Calculated properties

Zn<sub>2</sub>MgO<sub>3</sub> [P3m1, #156], -1% biaxial strain in the (0001) plane
functional: rigid-ion Morse (force field)
remark: without LO-TO splitting
highest zone-center phonon: 706 cm⁻¹